| Formula | Symmetry | Functional | Result |
|---|---|---|---|
| CaMg2Zn | Cmcm | r2SCAN | bulk modulus B 38 GPa |
| MgAg6Zn5 | Immm | r2SCAN | average volume of magnesium atoms by Bader partitioning 5.8 Å³; average volume of silver atoms by Bader partitioning 19.3 Å³; average volume of zinc atoms by Bader partitioning 13.7 Å³ |
| Ba2CaH6 | P-3m1 | r2SCAN | hole effective mass in the ab plane 0.73 m₀; hole effective mass along the c axis 0.28 m₀ |
| Tl2MgMnO6 | R3 | r2SCAN | E_above_hull 33 meV per atom; crystal binding energy relative to isolated atoms 4.20 eV per atom; density ρ 8.60 g/cc; energy of formation including the spin-orbit interaction -1.568 eV per atom |
| Nb2Co3Ir3 | Pm | r2SCAN | slope of ln(magnetic moment) vs. ln(volume) 2.61; bulk modulus B 245 GPa |
| Ca2Pd2Al | Fdd2 | r2SCAN | average QTAIM charge of Ca 1.36 e; average QTAIM charge of Pd -1.83 e; average QTAIM charge of Al 0.93 e |
| ReBe22 | Fd-3m | r2SCAN | D(EF) with spin-orbit interaction 0.15 per eV per atom |
| La2O2Te | I4/mmm | r2SCAN shifted to the HSE06 gap+SOC | ordinary-ray index of refraction at a wavelength of 589 nm 2.69; refractive index nc at 589 nm 2.47 |
| Mo(SO4)2 | P-1 | r2SCAN+U+rVV10 | mean combined spin moment of each Mo atom and the polarization it induces 2 μ_B |
| K2PdCl4 | P4/mmm | r2SCAN+rVV10 | energy separation between the two highest valence bands 0.02 eV |
| Ca3Y9Al18CrSiO48 | P1 | r2SCAN+U | cell volume per atom 11 Å³ per atom |
| Y3PtSe2 | Fddd | r2SCAN | density of states at the Fermi level 0.47 per eV per atom |
| V4Mo3Al | P4/mmm | r2SCAN | spectral width of the indefinite-permittivity range 0.00 eV; mean interband ε″ (800–2500 nm) 59 |
| FeGa2GeO6 | C2/c | r2SCAN+U | density-of-states mass of conduction electrons 0.29 m₀; 300 K effective density of conduction-band states NC 4e+18 cm^-3; ΔE to next CB (same spin) 2.05 eV; valence-band hole effective mass 14 m₀; DOS effective mass m*_DOS (holes) 11 m₀; VB effective density of states at 300 K 9.1e+20 cm^-3 |
| Mg2NiRuAs2 | Ibam | r2SCAN | average QTAIM charge of Mg 1.61 e; average QTAIM charge of Ni -0.23 e; average QTAIM charge of Ru -0.68 e; average QTAIM charge of As -1.16 e |
| RbHgRhCl6 | P312 | r2SCAN+rVV10 | number of electrons in occupied 3p states per Cl atom 5.5; occupied Cl 3p band center relative to the valence band maximum -2.36 eV |